Simulation summary

Q: What does vdW-DF3-opt1 give for SnCsFBr2 (010) [P21/m] (13.1 Å film) (remark: doubtful: the cells may differ in a second way, such as a distortion that only some of them made, so their differences needn't come from the stated change)?
A: The calculated energy band gap is 3.04 eV.

Q: What does MS-PBEl give for IrYSi3 (100) [I4mm] (8.3 Å film)?
A: The calculated energy band gap is 0.00 eV.

Task: estimate the mBEEF result for AuPtNb [Cmcm].
Answer: calculated energy band gap 0.00 eV

Q: What does PET-OMat-S (machine-learned potential) give for Ni5Ru [Pmmn]?
A: The formation enthalpy is 0.08 eV/atom.

Task: estimate the r²SCAN result for Pd3HfSc2Ge3 (010) [Amm2] (17.4 Å film).
Answer: workfunction 3.51 eV

Task: estimate the LDA result for Al2In3PSb4 (010) [Cm] (8.8 Å film) (remark: doubtful: it includes the strain energy of another functional's geometry).
Answer: E_surf 0.59 J/m^2

Task: estimate the BEEF-vdW result for the neutral nitrogen interstitial in BiZr [P213] (32-atom cell).
Answer: D(E) averaged from about 0.4 eV below to about 0.4 eV above E_F 0.509 states/eV per atom

Q: What does r2SCAN+SOC give for the (11-20) surface of YCu2As2 [P-3m1] (8.1 Å film)?
A: The workfunction is 4.42 eV.

Q: What does HSE give for Ag substituting for Pd in TaPd2 [Immm] (1 in 18)?
A: The energy of substitution is 1.40 eV.

Task: estimate the r²SCAN result for boron-site carbon in Ni4YB [P6/mmm] (16.7% C).
Answer: lattice parameter a 4.949 Å, unit-cell edge length c 6.867 Å, average distance from the impurity site to the 6 nearest atoms 1.976 Å and per-atom volume change ΔV/V_0 -0.269 %

Task: estimate the GAM result for ZrScGe (001) [P4/nmm] (22.5 Å film).
Answer: E_surf 0.77 J/m^2

Task: estimate the GGA-PBEsol result for CoRh4V4 (001) [I4/mmm] (7.3 Å film).
Answer: workfunction 4.56 eV

Task: estimate the HSE result for nitrogen-site carbon in Ga3InN2As2 [Cmm2] (1 in 8).
Answer: D(E) averaged from about 0.4 eV below to about 0.4 eV above E_F 0.110 states/eV per atom

Task: estimate the HSE03 result for ZnPt4Ca2Si3 [P-4m2].
Answer: D(E) averaged from about 0.4 eV below to about 0.4 eV above E_F 0.446 states/eV per atom

Task: estimate the GGA-PBEsol result for Ru3V (10-10) [P63/mmc] (4.7 Å film).
Answer: D(E) averaged from about 0.2 eV below to about 0.2 eV above E_F 1.460 states/eV per atom

Task: estimate the PET-OMat-S (machine-learned potential) result for Al6AgNiCu4 [I4/mmm].
Answer: cell volume per atom 13.5 Å^3/atom

Task: estimate the HSE result for Sn6Cu2Au3Co (100) [C2/m] (19.4 Å film).
Answer: calculated energy band gap 0.00 eV

Q: What does LDA give for I substituting for Te in V3Te [Pm-3n] (1 in 8) (remark: doubtful: it includes the strain energy of another functional's geometry)?
A: The energy of substitution is 1.62 eV.

Task: estimate the mBEEF result for oxygen-site phosphorus (2-fold site) in hexagonal lithium potassium sulfate (1 in 24).
Answer: net spin magnetisation per cell 1 μB and maximum spin magnetic moment on a single atom 0.374 μB

Q: What does GGA-PBEsol give for Sr2CN2F2 [P-3m1]?
A: The bulk modulus is 67 GPa.

Q: What does HSE give for a neutral gallium antisite on the cobalt site in Ga3Co2 [P-3m1] (30-atom cell)?
A: The D(E) averaged from about 0.4 eV below to about 0.4 eV above E_F is 0.466 states/eV per atom.

Task: estimate the r²SCAN result for niobium-site scandium (next to 4 Mo and 4 Rh) in RhMo3Nb4 [Pmmm] (1 in 16).
Answer: D(E) averaged from about 0.4 eV below to about 0.4 eV above E_F 0.631 states/eV per atom

Task: estimate the HSE result for a neutral phosphorus vacancy (next to 1 Al, 1 Ga and 2 In) in Al2Ga2InP5 [Cm] (30-atom cell).
Answer: calculated max. energy gap near E_F 1.172 eV, calculated gap between the highest occupied and lowest unoccupied levels 0.558 eV, net spin magnetisation per cell 1 μB and maximum spin magnetic moment on a single atom 0.209 μB

Q: What does GGA-PBEsol give for GaIn3Sr2S8 [P222]?
A: The reciprocal of the direction-averaged inverse hole effective mass is 0.887 m₀, the median optical excitation energy is 5.558 eV and the excess enthalpy over a mechanical mixture of I422 SrIn2S4 and I422 SrGa2S4 is 6.582 meV per atom.